gas-phase reaction MoO2Br2 + HOSiH2OSiH2OH → MoO(OSiH2OSiH2OH)(OH)Br2, second reactant: a molecular model of a pair of neighbouring silanols; surface modeled: silica by ωB97X-D3(BJ) (remark: the new group bends back onto the metal, which a surface may not allow) => Hirshfeld charge on the Mo in the product 0.90 e
HfO2 (Pca2₁), (111) film at 0% biaxial strain by r2SCAN+rVV10 => effective coordination number of Hf 6.8, mean bond length of Hf 2.132 Å, effective coordination number of O 3.4, mean bond length of O 2.131 Å
unsupported slab model of β-Ga2O3(010) built from 10 cation layers of the C2/m crystal, indexed on a 12.2 × 3.0 × 5.8 Å cell, with 4 H2O taken up on each face per 69 Å² cell by r2SCAN on r2SCAN+rVV10 geometries (remark: not checked against measurements; sensitive to the arrangement of H) => magnitude of the difference between its faces' vacuum levels 0.00 eV
amorphous ZrO2 sandwiched between two Pt(111) electrodes, Pt atom (bonded to 9 Pt at 2.75 to 2.85 Å and 1 Zr at 2.77 Å; in the electrode's outer plane) in a stack by LAK ΔSCF on r2SCAN geometries (remark: atoms' shifts narrowly missed their lab check; one small model of the interface) => core-level Pt 4f binding-energy shift (relative to the mean line inside the electrode) -0.06 eV
hydrogenated amorphous carbon (a-C:H, 36 at.% H, C96H54 cell), reaction C=C + HF → C(F)-CH of one molecule with one C=C bond, at one 1.34 Å bond picked as typical, with the attacked C bonded to 3 C, and the double bond's other C to 1 H and 2 C at angles of 118° and 118° to the bond by PBE0-D3(BJ) on r2SCAN+rVV10 geometries (remark: barely checked against measurements; the glass is a bond-switching model; probably about 0.2 eV too low, to judge by coupled cluster on molecules) => transition-state energy (relative to the free gas and the empty glass) 2.06 eV, activation barrier (from the molecule's lowest state beside the bond) 0.89 eV
gas-phase reaction Co(iPr-fmd)2 → Co(iPr-fmd) + iPr-fmd, iPr-fmd: N,N'-diisopropylformamidinato by a collision-limit estimate on ωB97M-V//PBE0-D3(BJ) (remark: not checked against measurements) => log10 of an upper bound on the high-pressure rate constant in s⁻¹ (200 °C) -23.8, log10 of an upper bound on the high-pressure rate constant in s⁻¹ (300 °C) -16.0, log10 of an upper bound on the high-pressure rate constant in s⁻¹ (400 °C) -10.5
one added water molecule (whole or as two hydroxyls) in amorphous InGaZnO4 (cooled at 270 K/ps), at a site beside a void where it rests at charge 0 as two hydroxyls, with O bonded to Ga at 1.99 Å, Zn at 2.02 Å, Zn at 2.03 Å, and O bonded to Ga at 2.03 Å, In at 2.26 Å, In at 2.46 Å by DD-PBE0 (remark: a learned potential made the glass; not checked against measurements, and a related check on crystals missed; one site in one model) => energy as two hydroxyls less that as the whole molecule -0.82 eV
amorphous In-Zn-O with In:Zn = 1:3, O atom (bonded to 1 In and 3 Zn; 3.83 Å from the defect) at an O vacancy (charge 0; the missing O was bonded to 3 In and 1 Zn; nearest metals In at 2.0 Å, In at 2.0 Å, In at 2.7 Å, Zn at 2.7 Å and Zn at 2.9 Å) by DFT (r2SCAN) (remark: such values missed their lab check; a learned potential made the glass; it may ionize in a larger cell) => quadrupole coupling C_Q of ¹⁷O -2.77 MHz, field-gradient asymmetry η 0.74
Al (Fm-3m), Nb solute–vacancy exchange jump into a neighboring Al site, 2.83 Å jump with fractional vector 0, 0.5, 0.5 by RPBE + a wind-force scattering model (remark: the same calculation in r2SCAN missed its lab check) => electron-wind coefficient K, the wind's effective charge times the resistivity (negative if pushed along the electron flow) (current along the jump) -1229 μΩ cm
gaseous HfCl3(NMe2), name: trichloro(dimethylamido)hafnium by binary-encounter-Bethe (BEB) theory on Hartree-Fock orbitals with an ωB97M-V threshold (remark: not checked against measurements; Hartree-Fock's electronic state may differ from DFT's) => total electron-impact ionization cross section at 70 eV 19.8 Å², total electron-impact ionization cross section at 100 eV 19.3 Å², total electron-impact ionization cross section at 200 eV 15.2 Å², total electron-impact ionization cross section at 500 eV 8.91 Å², total electron-impact ionization cross section at 1000 eV 5.39 Å²
O/TiN(111) (1 ML in bulk-continuation N sites, 1/3 of the O present as OH), surface Ti atom (bonded to 2 O and 3 N, and to O of the adsorbate; 1.1 Å below the adsorbate-free surface's top heavy atom; one of 2 alike) beside adsorbed atomic O, coverage 1.08 per nm² by RPBE ΔSCF on r2SCAN+rVV10 geometries (remark: its lab check passed, but had no case like this; an idealized termination; a bond of the surface opens) => core-level Ti 2p3/2 binding-energy shift (relative to the substrate's own line) 0.37 eV
Pb_Sn defect in a free-standing 1T-SnS2 monolayer by r2SCAN+rVV10 (remark: such values missed their lab check) => transition level above valence band (0/-1) 1.73 eV, transition level below conduction band (0/-1) 0.22 eV, transition level relative to the vacuum level (0/-1) -5.38 eV, transition level above valence band (-1/-2) 2.38 eV, transition level below conduction band (-1/-2) -0.43 eV, transition level relative to the vacuum level (-1/-2) -4.73 eV
gas-phase dissociative electron attachment e⁻ + Mo(NtBu)H2 → Mo(NtBu)H⁻ + H by CCSD(T)//ωB97X-D3(BJ) (remark: not checked against measurements; some of this molecule's thresholds have a large triples correction; a ground state's spin is unsure) => thermochemical threshold energy at 0 K 1.88 eV
the gas-phase dissociative electron attachment e⁻ + MnCl(CO)5 → Mn(CO)5⁻ + Cl by B2GP-PLYP-D3(BJ)//ωB97X-D3(BJ) (remark: not checked against measurements; the double hybrid and the other functionals disagree) => thermochemical threshold energy at 0 K -1.18 eV
wurtzite GaN (P63mc), F on N's site, neutral, F relaxed off the site, like an interstitial beside a vacancy, averaged over directions by PBEsol (partly with r2SCAN force constants) + T-matrix and Boltzmann transport (remark: the same calculation in r2SCAN missed its lab check; rough, as it's largely extrapolated to long waves) => lattice thermal conductivity at 300 K (1e21 defects/cm³) 22.8 W/(m K)
amorphous Ga-Zn-O with Ga:Zn = 1:5, Ga atom (bonded to 4 O; 2.80 Å from the defect) at interstitial H (charge +1; as a hydroxyl; nearest metals Zn at 2.4 Å, Zn at 2.5 Å, Zn at 2.5 Å, Zn at 2.6 Å and Zn at 2.6 Å) by LAK on r2SCAN geometries (remark: such values missed their lab check; a learned potential made the glass) => quadrupole coupling C_Q of ⁷¹Ga 8.9 MHz